Calculated properties

1. Si2GeN4 (P2_1/m), neutral vacancy on the Si sublattice (site 2 of 2), 28-atom supercell, referenced to the pure elements: PET-OMat-S (machine-learned potential) formation enthalpy 11.26 eV
2. Ti3Cu2Al (P4/mmm), neutral H interstitial defect, 24-atom supercell, referenced to the pure elements: TM (remark: doubtful: it includes the strain energy of another functional's geometry) formation enthalpy -0.35 eV
3. LaZrTaN3 (P2_1/m), neutral vacancy on the La sublattice, 24-atom supercell, referenced to the pure elements: SevenNet-l3i5 (machine-learned potential) formation enthalpy 2.70 eV
4. SrAgSi (P6_3/mmc), neutral C interstitial defect, 24-atom supercell, referenced to the pure elements: DFT (PBEsol) formation enthalpy 2.17 eV
5. BaCaSn2O6 (Pmn2_1), neutral vacancy on the O sublattice (site 2 of 4), 40-atom supercell, referenced to the pure elements: MACE-MPA-0+D3(BJ) (machine-learned potential) formation enthalpy 4.44 eV
6. Zr3CuAl3Si2 (P31m), neutral Zr-on-Cu antisite, 54-atom cell, from the pure elements: DFT (r2SCAN) formation enthalpy 3.49 eV
7. Zr5Ti3N8 (P2/m), neutral vacancy on the Ti sublattice (site 1 of 3), 32-atom supercell, referenced to the pure elements: MACE-MPA-0 (machine-learned potential) formation enthalpy 3.20 eV
8. Pd2AuIn (P4/mmm), neutral H interstitial defect, 32-atom supercell, referenced to the pure elements: DFT (PBEsol) formation enthalpy 0.06 eV
9. Co2PdAl3 (P4/mmm), neutral vacancy on the Pd sublattice, 24-atom supercell, referenced to the pure elements: hybrid DFT (HSE06) (remark: doubtful: it includes the strain energy of another functional's geometry) formation enthalpy 2.04 eV
10. La4AgGa (P4/mcc), neutral Ga antisite on the La site, 24-atom supercell, referenced to the pure elements: DFT (r2SCAN) formation enthalpy -0.24 eV
11. K4GaBr5 (I4), neutral vacancy on the Br sublattice (5-fold site), 30-atom supercell, referenced to the pure elements: SCAN+rVV10 (remark: doubtful: it includes the strain energy of another functional's geometry) formation enthalpy 3.96 eV
12. CsAuSe2S (C2/c), neutral vacancy on the S sublattice, 30-atom supercell, referenced to the pure elements: hybrid DFT (HSE06) formation enthalpy 0.17 eV